Simulation summary

We ran r2SCAN+SOC on Ga replacing Al (Ga<sub>Al</sub>) (site 4 of 4) in Mo<sub>3</sub>Al<sub>8</sub> in #12 (1 in 24) (remark: doubtful: the average over energy may be far from the value at the Fermi level itself, and can even change the other way) and found that its density of states within about 0.4 eV of the Fermi energy is 0.168 states/eV per atom. We ran vdW-DF2 on a 2D sheet of V<sub>2</sub>MoS<sub>6</sub> in #12 (2 layers) (remark: doubtful) and found that its density of states within about 0.2 eV of the Fermi energy is 0.400 states/eV per atom. We ran DFT-r2SCAN on Pd replacing Rh (Pd<sub>Rh</sub>) in Sr<sub>3</sub>ScRhO<sub>6</sub> in #167 (1 in 4) and found that its cell length a is 9.694 Å, its c is 11.07 Å, its ⟨d<sub>NN</sub>⟩ (dopant site, 6-fold coordination) is 2.112 Å and its ΔV/V (per-atom volumes) is 0.561 %. We ran DFT-PBEsol on Cd replacing In (Cd<sub>In</sub>) (next to 2 As and 2 Sb) in In<sub>3</sub>Al<sub>3</sub>As<sub>4</sub>Sb<sub>2</sub> in #3 (1 in 6) (remark: doubtful) and found that its substitution energy is 0.53 eV. When a (10-10)-oriented surface of LuPdAl in #189 (18.6 Å film) is calculated with BEEF-vdW (remark: doubtful: it includes the strain energy of another functional's geometry), the surface energy σ is 1.54 J/m2. We ran DFT-PBEsol on a neutral Zr vacancy (next to 3 C and 3 N) in Zr3NbC2N2 in P-6m2 (32-atom cell) and found that its density of states within about 0.4 eV of the Fermi energy is 0.311 states/eV per atom. When a (111)-oriented surface of Cs<sub>2</sub>BiF<sub>6</sub> in #225 (21.5 Å film) is calculated with DFT-r2SCAN, the surface energy σ is 0.07 J/m2. We ran DFT-r2SCAN on Mg replacing Cd (Mg<sub>Cd</sub>) (site 4 of 4) in Cd<sub>2</sub>HgTe<sub>3</sub> in #156 (1 in 12) and found that its cell length a is 4.639 Å, its c is 22.69 Å, its ⟨d<sub>NN</sub>⟩ (dopant site, 4-fold coordination) is 2.803 Å and its ΔV/V (per-atom volumes) is -0.209 %. We ran HSE06+D3(BJ) on I replacing S (I<sub>S</sub>) (site 2 of 4) in HfZr<sub>3</sub>S<sub>8</sub> in #10 (1 in 24) and found that its calculated max. energy gap near E<sub>F</sub> is 1.466 eV and its calculated occupied-unoccupied gap is 0.000 eV. We ran SOGGA on InAl<sub>2</sub>As<sub>3</sub> in #9 (remark: doubtful: it includes the strain energy of another functional's geometry) and found that its ΔH<sub>f</sub> is -0.28 eV per atom. We ran DFT-r2SCAN on the (101) surface of Nb5Ga3 in I4/mcm (11.3 Å film) and found that its calculated bandgap is 0.00 eV. Measurements on bulk Nb5Ga3 (tetragonal, I4/mcm) find a band gap of 0 eV (a metal, no gap). When a (10-10)-oriented surface of Ca<sub>2</sub>Mg<sub>3</sub>Zn in #194 (15.9 Å film) is calculated with DFT-PBEsol, the calculated bandgap is 0.00 eV.